crystal & system & theory & remark & thermodynamic energy threshold E$_{thr}$ at 0 K [eV] \\
\hline
gas-phase dissociative ionization e⁻ + Hdmamp → CH3C(CH2)(CH3)OH + NMe2⁺ + 2 e⁻ & parent molecule: 1-dimethylamino-2-methyl-2-propanol & ωB97M-V//ωB97X-D3(BJ) & a ground state's spin is unsure; the ion is taken intact, though it has a lower isomer & 12.20 \\
gas-phase dissociative ionization e⁻ + AlMeEt → AlEt + CH3⁺ + 2 e⁻ & - & ωB97M-V//ωB97X-D3(BJ) & not checked against measurements & 11.55 \\